Simulation summary

Crystal	Symmetry	System	Theory	Remark	Sharvin conductance at a Fermi-level offset of -0.2 eV [G₀]	Sharvin conductance at a Fermi-level offset of -0.1 eV [G₀]	Sharvin conductance at a Fermi-level offset of +0.1 eV [G₀]	Sharvin conductance at a Fermi-level offset of +0.2 eV [G₀]
IrSi	Pnma, no. 62	free-standing 0.62 nm diameter [100] nanowire, 12 atoms per repeat, as Ir6Si6, 300 K, current along the wire	PBEsol on rescaled r2SCAN geometries	not checked against measurements; functionals differ widely on its moments	2.52	3.40	2.17	1.63